Calculated properties

Crystal, Symmetry, Theory, Result
CuCo2(AsO4)2, P-1, r2SCAN+U, As–O nearest-neighbor distance 1.67 Å; Cu–O nearest-neighbor distance 1.91 Å; Co–O nearest-neighbor distance 2.00 Å
Ca2MgO3, P-3m1, DFT (r2SCAN), me* (∥ ab) 0.61 mₑ; electron effective mass along c 1.0 mₑ
LaSiBO5 stillwellite, P3_1, DFT (r2SCAN), calculated minimum direct energy gap 5.22 eV
Cs3Na2ZnF9, P-3m1, DFT (r2SCAN), saturation magnetic polarisation Js 0.092 T; Fermi-level spin polarization -100 %